First-principles data

formula  case  functional  remark  change in adsorption energy from the clean surface (positive if weaker) [eV]
adsorbed H2O on Ru(10-15) bearing 0.6 preadsorbed 4-isopropyltoluene (p-cymene) molecules per nm²  1.69 nm² cell, cymene: p-cymene  RPBE//rev-vdW-DF2  the same calculation in rev-vdW-DF2 missed its lab check on clean surfaces; the search may have missed a lower arrangement of the layer; the clean surface's cell may differ in width  0.00
OOH adsorbed on Ir(111) precovered with 9.7 O per nm²  1.03 nm² cell  RPBE//rev-vdW-DF2  the same calculation in rev-vdW-DF2 missed its lab check on clean surfaces; the layer rearranges into a higher form than its reference, and a lower one may exist; an adsorbed state may be short-lived; the search may have missed a lower arrangement of the layer  0.52